Calculated properties

When the etch step (*O)2Si(OH)2 + HF(g) + MeOH(g) → (*O)2SiF(OH) + CH3OH(g) + H2O(g) (HF replacing OH, with MeOH as the proton's relay) on α-quartz SiO2(0001) with 9.7 geminal silanols per nm² (1.44 nm² cell) is calculated with rev-vdW-DF2//r²SCAN+rVV10 (remark: not checked against measurements), the total adsorption energy of both molecules before reaction, negative if bound is -1.12 eV, the reaction energy ΔE = E(separated products) − E(separated reactants) is 0.02 eV, the lowest reaction energy found among the sites, separated reactants to separated products is -0.07 eV, the energy of the adsorbed product state with respect to the separated reactants is -0.97 eV and the E_des of both gaseous products is 0.99 eV.
We ran HSE06-D3(BJ)//r²SCAN+rVV10 with a CCSD(T) cluster correction on the etch step (*N)Si(OH)3 + H2O(g) + H2O(g) → *NH + H2O(g) + Si(OH)4(g) (H2O breaking the last Si-N back bond, with a second H2O as the proton's relay; once the site has reacted with 2 H2O; the site also has a dative bond to *NH2) on (10-10) face of beta-Si3N4 carrying 4.5 NH2 and 4.5 NH groups per square nanometer (in-plane cell area of 1.32 nm²) (remark: not checked against measurements) and found that its total adsorption energy of the two co-adsorbed reactants (negative for exothermic adsorption) is -1.27 eV, its reaction energy ΔE_r (free reactants → free products) is -0.16 eV, its energy change on forming the adsorbed products from the separated reactants is -1.68 eV and its energy required to desorb both gaseous products is 1.52 eV.
We ran RPBE//r²SCAN+rVV10 on the etch step (*Si)3Si(OH) + HF(g) + HF(g) → (*Si)3SiF + HF(g) + H2O(g) (HF replacing OH, with a second HF as the proton's relay) on Si(111), with one OH on each top Si atom (1.15 nm² cell) (remark: not checked against measurements) and found that its total adsorption energy of the two co-adsorbed reactants (negative for exothermic adsorption) is -0.83 eV, its reaction energy ΔE_r (free reactants → free products) is -0.37 eV, its energy change on forming the adsorbed products from the separated reactants is -1.06 eV and its energy required to desorb both gaseous products is 0.68 eV.